Calculated properties

Within r²SCAN, Sr2MgPd3As4 (P-4m2, #115) is found to have an unscreened intraband plasma energy of 3.65 eV, a minimum principal-axis bare plasma energy ħω_p,min of 2.22 eV, a lowest volume plasmon energy Ep of 13.63 eV, a localized surface plasmon resonance quality factor −ε1/ε2 at 633 nm of 0.53, an opaque-surface solar absorptance α_sol of 46 % and a visible light transmittance of a 10 nm film of 64 %.

BaPd2Al (Pmmn, #59) was studied in r²SCAN, where its interband part of Im ε(ω) at a photon energy of 3 eV equals 7.6 and its interband part of Im ε(ω) at a photon energy of 5 eV equals 3.7.

Within r²SCAN, Y2Cu6Al (P-3m1, #164) is found to have an E_f of -0.24 eV/atom.

Pd2Au6Al (C2/m, #12) was studied in r²SCAN, where its absorptive part ε2 of the interband dielectric function averaged from 800 to 2500 nm equals 24.

Within r²SCAN+rVV10, K7Fe5S10 (C2/c, #15) is found to have an E_f of -1.10 eV/atom.

Within r²SCAN, Sc2IO6 (P4_2/mnm, #136) is found to have an absorption cross section per particle volume (C_abs/V) for a small sphere immersed in water, 400 to 700 nm of 3.0 μm²/μm³ and an absorption cross section per particle volume (C_abs/V) for a small sphere immersed in water, 700 to 1350 nm of 0.86 μm²/μm³.

Within r²SCAN, LaIr2Sn2 (I4/mmm, #139) is found to have a ρλ along the worst axis of 16.4 ×10⁻¹⁶ Ω m².

Within r²SCAN, AuCrSe2 (R-3m, #166) is found to have a computed change in the smallest direct energy gap per unit volumetric strain of 4.83 eV, a slope of ln(magnetic moment) vs. ln(volume) of 0.57 and a bulk modulus −V(∂P/∂V) of 60.4 GPa.

Within r²SCAN, HfZrRh6 (P4/mmm) is found to have a g(EF) of 0.76 per eV per atom.

Na2HfI6 (R-3, #148) was studied in r²SCAN+rVV10 shifted to the HSE06 gap, where its real part of the refractive index at 589 nm with the electric field perpendicular to c equals 2.23 and its refractive index nc at 589 nm equals 2.26.

Within r²SCAN, SmNi4Si (Cmmm, #65) is found to have a ρλ along the worst axis of 15.2 ×10⁻¹⁶ Ω m².

NH4Y(C2O4)(SO4)·H2O (P21/c) was studied in r²SCAN+rVV10, where its EFG tensor eigenvalue Vzz for N equals -0.73 ×10²¹ V/m², its (Vxx − Vyy)/Vzz at the N site equals 0.48, its N NQCC (absolute value) equals 0.361 MHz, its N NQR frequency ν_NQR (highest line) equals 0.314 MHz, its EFG tensor eigenvalue Vzz for Y equals 3.64 ×10²¹ V/m² and its (Vxx − Vyy)/Vzz at the Y site equals 0.73.

Ba3PdTe2O9 (P-3m1) was studied in r²SCAN, where its free-carrier plasma frequency equals 0.70 eV, its √⟨v_F²⟩ equals 2.88 ×10⁵ m/s, its bulk resistivity × electron mean free path equals 311 ×10⁻¹⁶ Ω m², its lowest plasma frequency ωp equals 0.66 eV, its maximum plasma frequency equals 0.77 eV and its figure of merit ρλ along the optimal transport axis equals 262 ×10⁻¹⁶ Ω m².

Within r²SCAN shifted to the HSE06 gap, CsPbRhF6 (Imma, #74) is found to have a long-wavelength refractive index of 1.68, a high-frequency dielectric constant of 2.83, a RI at 589 nm of 1.71, a zero-frequency electronic birefringence Δn(0) of 0.037, a birefringence value (Δn) at λ = 589 nm of 0.064 and a reciprocal dispersive power of 25.

Within HSE, Ba2ZnSb2 (Cmc2_1, #36) is found to have a computed bandgap energy of 0.81 eV.

La2BiH3 (C2/m) was studied in r²SCAN shifted to the HSE06 gap+SOC, where its computed onset–gap separation (E_onset − E_gap) equals 0.25 eV, its absorption threshold for vertical transitions at α = 10 μm⁻¹ equals 1.22 eV, its α at 589 nm (direct transitions only) equals 36 per μm and its maximum theoretical PV efficiency for a 0.5-micrometer-thick absorber (direct absorption only) equals 17.0 %.

Within HSE, Bi2Se2S (Pnma, #62) is found to have a computed lowest direct bandgap of 1.55 eV, a computed E_gap with SO coupling of 1.02 eV and a computed spin-orbit-corrected direct band-gap energy of 1.02 eV.

Within r²SCAN, Ca2Pt2ZnIn3 (Cm, #8) is found to have an elastic constant C44 of 57.3 GPa, an elastic constant C55 of 31.1 GPa, an elastic constant C66 of 28.1 GPa, an elastic constant C15 of -3.8 GPa, an elastic constant C25 of -0.1 GPa and an elastic constant C35 of -5.8 GPa.

Within r²SCAN, Nb6CrRu5 (Cmmm) is found to have a mean net atomic charge of Nb from Bader analysis of 1.01 e, a mean net atomic charge of Cr from Bader analysis of -0.18 e and a mean net atomic charge of Ru from Bader analysis of -1.18 e.

Within r²SCAN+rVV10, Na3Ca2NbSe6 (C2/m, #12) is found to have a computed lowest direct bandgap of 0.99 eV.

Sc3Mg2Cu2 (Cmmm, #65) was studied in r²SCAN, where its absorption cross section per particle volume (C_abs/V) for a small sphere immersed in water, 400 to 700 nm equals 26 μm²/μm³ and its absorption cross section per particle volume (C_abs/V) for a small sphere immersed in water, 700 to 1350 nm equals 5.8 μm²/μm³.

Within r²SCAN, Sr7Ca2 (P-62m, #189) is found to have a net spin moment of 0.00 μB per atom.

Ti4CuInC2 (P-6m2, #187) was studied in r²SCAN, where its mean net atomic charge of Ti from Bader analysis equals 1.49 e, its mean net atomic charge of Cu from Bader analysis equals -0.99 e, its mean net atomic charge of In from Bader analysis equals -0.83 e and its mean net atomic charge of C from Bader analysis equals -2.08 e.

KBa2V2F11 (C2/m, #12) was studied in r²SCAN+U shifted to the HSE06 gap, where its absorption threshold for vertical transitions at α = 1 μm⁻¹ equals 6.32 eV, its computed onset–gap separation (E_onset − E_gap) equals 2.68 eV, its absorption threshold for vertical transitions at α = 10 μm⁻¹ equals 6.34 eV, its α at 589 nm (direct transitions only) equals 0.00 per μm and its maximum theoretical PV efficiency for a 0.5-micrometer-thick absorber (direct absorption only) equals 0.0 %.

Within r²SCAN, ordered Hf0.5Zr0.5Sb0.5P0.5 (P-3m1, #164) is found to have an unscreened intraband plasma energy of 2.53 eV, a minimum principal-axis bare plasma energy ħω_p,min of 2.25 eV, a lowest volume plasmon energy Ep of 18.43 eV, an opaque-surface solar absorptance α_sol of 48 %, a visible light transmittance of a 10 nm film of 29 % and a hyperbolic window width of 0.00 eV.

Within r²SCAN, VRh2Pt4 (C2/m, #12) is found to have a V 3d electron count per atom (filled states) of 3.7, an occupied V 3d band center relative to the Fermi level of -2.41 eV, a Rh 4d electron count per atom (filled states) of 8.2, an occupied Rh 4d band center relative to the Fermi level of -2.95 eV, a Pt 5d electron count per atom (filled states) of 8.9 and an occupied Pt 5d band center relative to the Fermi level of -3.80 eV.

Ca2Pt3Al4Ge (P-4m2) was studied in r²SCAN, where its λ at the reflectance dip equals 720 nm and its reflectivity at the dip wavelength equals 63 %.

V2Co3Ga3 (Immm, #71) was studied in r²SCAN, where its bulk modulus equals 162 GPa.

Within r²SCAN, Pd3BiTe (P2/m, #10) is found to have an E_f of -0.25 eV/atom.

Within r²SCAN, PrNd2Pm3N6 (C2/m, #12) is found to have a minimum promethium–nitrogen bond distance d_min of 2.54 Å, a minimum neodymium–nitrogen bond distance d_min of 2.57 Å and a minimum praseodymium–nitrogen bond distance d_min of 2.59 Å.

Within r²SCAN, Nb2PdGa3 (P6_3/mmc, #194) is found to have an interband part of Im ε(ω) at a photon energy of 3 eV of 14 and an interband part of Im ε(ω) at a photon energy of 5 eV of 16.

Ta3In (P4/mmm) was studied in r²SCAN, where its free-carrier plasma frequency equals 3.85 eV, its √⟨v_F²⟩ equals 4.69 ×10⁵ m/s, its bulk resistivity × electron mean free path equals 16.8 ×10⁻¹⁶ Ω m², its lowest plasma frequency ωp equals 3.05 eV, its maximum plasma frequency equals 4.19 eV and its figure of merit ρλ along the optimal transport axis equals 14.3 ×10⁻¹⁶ Ω m².